{"compound": "Ba8RhPtAg2", "space_group": "P2/m", "method": "HSE03", "density of states within about 0.4 eV of the Fermi level [states/eV per atom]": 0.563}
{"compound": "Ti5Zn4Al", "space_group": "P4/mmm", "system": "(101) surface, 8.3 Å film", "method": "r²SCAN", "surface energy [J/m²]": 2.08}